r2SCAN run on cubic copper (Fm-3m), Si_Cu-C_i pair, 108-site supercell, 3.29 Å apart, sharing 3 host neighbours, C beside 6 Cu finished: shortest C-Cu distance = 1.89 Å